First-principles data

BaPtBi (P213, no. 198) | PBEsol | calculated band gap 0.0 eV